Q: What does r²SCAN give for Co(Mn) in full-Heusler MnFe₂Si (site fraction 1/8)?
A: The density of states within about 0.4 eV of the Fermi level is 0.725 states/eV per atom, the spin polarisation near the Fermi level is 71.18 %, the net spin moment of the cell is 26.01 μB and the largest spin moment on one atom is 2.780 μB.

Q: What does GGA-PBEsol give for a (001) film of Sc2Ti2CBi2 (about 15 Å thick (on the ordered crystal's own axes))?
A: The density of states within about 0.2 eV of the Fermi level is 0.724 states/eV per atom.

Task: estimate the PET-MAD-S 1.6+D3(BJ) (machine-learned potential) result for I(S) (site 2 of 2) in 4H-tin(IV) sulfide (site fraction 1/16).
Answer: substitution energy 0.24 eV

Q: What does HISS give for a film with its surfaces parallel to the (010) planes of Sc₂Ni₂Zn (roughly 8 angstroms thick, using the ordered phase's crystallographic axes, outermost nickel atoms replaced by cobalt)?
A: The calculated band gap is 0.00 eV.